Simulation summary

LDA (VWN) predicts that AlB2-type B2W has an electronic density of states near the Fermi level (within about 0.4 eV) of 0.445 states/eV per atom.
DFT (PBEsol) gives MgGaAlO4 (Imma) a ρ_calc of 4.396 g cm⁻³, a ⟨dNN⟩ of 1.941 Å, a length of lattice vector a of 5.780 Å, a b-axis length of 5.858 Å, a unit-cell edge length c of 8.256 Å and an average bond length from Mg to its 4 closest atoms of 1.961 Å.
HSE12 gives tetragonal In2Pd (#140) an electronic density of states near the Fermi level (within about 0.4 eV) of 0.322 states/eV per atom.
hybrid DFT (HSE06) gives tetragonal CrZn3Zr4 (#123) an electronic density of states near the Fermi level (within about 0.2 eV) of 0.570 states/eV per atom.
DFT (PBEsol) predicts that the (101) surface of FeAuZn (P4/nmm) (11.3 Å film) has a magnetic moment per atom of 0.78 μB/atom.
DFT (LDA) predicts that orthorhombic AlB7Sb8 (#44) has a conduction-band effective mass of 0.22 m_e.
DFT (r2SCAN) gives a neutral Cl vacancy (site 1 of 2) in Na2LiScCl6 (R3) (40-atom cell) a computed widest band gap in the vicinity of the Fermi level of 4.116 eV and a computed E_LUMO − E_HOMO of 0.319 eV.
DFT (PBEsol) predicts that GaSi3Sn4Bi4 (Cm) has a ρ_calc of 8.271 g cm⁻³, a ⟨dNN⟩ of 2.943 Å, a length of lattice vector a of 10.05 Å, a b-axis length of 10.09 Å, a unit-cell edge length c of 6.321 Å and a conventional unit-cell parameter β of 113.5 deg.
DFT (PBEsol) predicts that monoclinic ordered Hg0.5Zn0.5S0.5Te0.5 (#8) has a highest zone-center phonon frequency of the computed cell of 254.9 cm⁻¹.
rev-vdW-DF2 gives trigonal NbW2 (#164) a V/N of 16.5 Å^3/atom.
TPSS gives orthorhombic Cr3Ga2Mn (#38) (remark: doubtful: it includes the strain energy of another functional's geometry) an excess enthalpy over a mechanical mixture of I4/mmm Mn2Ga and I4/mmm Cr2Ga of -13.11 meV per atom.
r2SCAN+D3(BJ) gives the neutral Rb_{i} defect in triclinic F6Rb3Rh (#2) (30-site supercell) a computed widest band gap in the vicinity of the Fermi level of 1.324 eV and a computed E_LUMO − E_HOMO of 1.324 eV.
DFT (r2SCAN) gives As substituting for Te in Ag2TeI4 (I4/m) (1 in 4) a total magnetic moment per cell of 0.997 μ_B and a highest spin moment of any atom of 0.409 μ_B.
r2SCAN+SOC gives the (100) surface of CaIrGa3 (I4mm) (8.4 Å film) (remark: doubtful: it includes the strain energy of another functional's geometry) a specific surface energy of 0.99 J/m2.
DFT (PBEsol) predicts that a (0001)-oriented rhombohedral Al2Ga2Rh3 surface (#166) (d_slab = 6.7 Å) has a work function Φ of 4.59 eV.
hybrid DFT (HSE06) predicts that a (100)-oriented orthorhombic HfOTi2 surface (#65) (d_slab = 11.4 Å) has an electronic density of states near the Fermi level (within about 0.2 eV) of 0.480 states/eV per atom.
hybrid DFT (HSE06) predicts that rhombohedral Ni6Ti7 (#166) has a computed band gap Eg of 0.00 eV.
DFT (r2SCAN) predicts that Ti substituting for Sn in Pd2Sn (Pnma) (1 in 8) has a substitutional energy of -0.22 eV.
BLYP predicts that the neutral V_{Ba} defect (site 2 of 2) in trigonal Ba3Hf2MoO9 (#164) (30-site supercell) has an electronic density of states near the Fermi level (within about 0.4 eV) of 0.264 states/eV per atom, a spin polarization P close to the Fermi level of 27.35 %, a total magnetic moment per cell of 1.264 μ_B and a highest spin moment of any atom of 0.982 μ_B.
r2SCAN+rVV10 predicts that cubic Ba4Pd3 (#220) has an electronic density of states near the Fermi level (within about 0.4 eV) of 0.556 states/eV per atom.
MACE-MPA-0 (machine-learned potential) predicts that Mo2Ru3Co2 (P3m1) has an E_f of 0.15 eV/atom.
rVV10 gives a neutral Mo vacancy (site 3 of 3) in Mo3VS5Se3 (P3m1) (36-atom cell, from the pure elements) an energy of formation of 5.04 eV.
DFT (r2SCAN) predicts that the neutral V_{O} defect (site 1 of 3) in monoclinic Bi2CaO8Ru (#10) (24-site supercell) has an electronic density of states near the Fermi level (within about 0.4 eV) of 0.422 states/eV per atom.
DD-r2SCANH gives the Sn_{Pb} defect in rhombohedral F3FrPb (#161) (1/6 substitution) a computed widest band gap in the vicinity of the Fermi level of 5.887 eV and a computed E_LUMO − E_HOMO of 5.887 eV.
hybrid DFT (HSE06) gives a (010)-oriented orthorhombic O4TiV surface (#44) (d_slab = 3.8 Å) (remark: doubtful) a conduction band minimum below the vacuum level of 4.24 eV.
DFT (PBEsol) gives the (100) surface of PdAu2Sn6 (C2/m) (5.0 Å film) an electronic density of states near the Fermi level (within about 0.2 eV) of 0.505 states/eV per atom.
MACE-MPA-0 (machine-learned potential) predicts that the neutral V_{Ti} defect in tetragonal Ge2TaTi2 (#127) (30-site supercell, all Δμ = 0 relative to the elemental phases) has an energy of formation of 2.77 eV.
DFT (LDA) gives a 2D form of orthorhombic HRhS2 (#31) (1-layer slab) an energy of cleavage of 0.37 J/m2.
DFT (PBEsol) predicts that orthorhombic ordered Sc0.4In0.4Ga0.2N (#71) has a compression modulus of 197 GPa.
r2SCAN+SOC predicts that the Ge_{Au} defect in monoclinic Au4Ti (#12) (1/24 substitution) has an electronic density of states near the Fermi level (within about 0.4 eV) of 0.594 states/eV per atom.
DFT (LDA) predicts that monoclinic AgAlO8SSe (#8) (remark: doubtful: it includes the strain energy of another functional's geometry) has an E_f of -1.55 eV/atom.
HISS predicts that the Li_{Mg} defect (site 5 of 5) in hexagonal Mg15Y (#187) (1/30 substitution) has an electronic density of states near the Fermi level (within about 0.4 eV) of 0.385 states/eV per atom.